Computed values

LiSiBO4 (space group I-4, no. 82) by r2SCAN -> r2SCAN gap without the coupling 7.40 eV
NaIn4I5 (space group I4/m) by r2SCAN -> r2SCAN gap without the coupling 1.83 eV
Ca3AsP2 (space group P-62m, no. 189) by r2SCAN -> r2SCAN gap without the coupling 0.52 eV
potassium lithium niobium oxide (K2LiNbO4) (space group C2/m, no. 12) by r2SCAN -> r2SCAN gap without the coupling 4.84 eV
BaHfSi3O9 (space group P-6c2) by r2SCAN -> r2SCAN gap without the coupling 5.34 eV
RaZnOS (space group Cmcm, no. 63) by r2SCAN -> r2SCAN gap without the coupling 2.63 eV
LaY3N4 (space group P2/c) by r2SCAN -> r2SCAN gap without the coupling 0.61 eV
TlCaSeI (space group R3m) by r2SCAN -> r2SCAN gap without the coupling 2.47 eV